DFT results

bare Mo(110), surface Mo atom (bonded to 10 Mo, and to C and Al of the adsorbate; 0.1 Å above the adsorbate-free surface's top heavy atom) beside the adsorbed product of the step AlMe2* → AlMe* + Me* (earlier: AlMe3 monomer dissociates at its bond to Me), coverage 0.89 per nm²
functional: RPBE ΔSCF on r2SCAN+rVV10 geometries
remark: its lab check passed, but had no case like this; the product may have lower forms
Mo 3d5/2 core-level binding energy relative to EF (calibrated against one experimental peak): 227.81 eV
molybdenum 3d5/2 core-electron binding energy shift (ΔCEBE) from the same level in the substrate: -0.09 eV